rhombohedral Pr3Pt8Pb (space group R3m, rhombohedral) by r²SCAN => ΔEf -0.9 eV/atom
Hf12ZrN7 (space group R-3) by r²SCAN => average volume per atom 15 Å³/atom
monoclinic PbAs2O4 (space group P21/c, monoclinic) by HSE06 => computed band gap 3.9 eV
(1 1 1) orthorhombic Y2Ni2In surface (space group Cmmm, orthorhombic), spin-paired calculation by r²SCAN => E_vac − EF 3.6 eV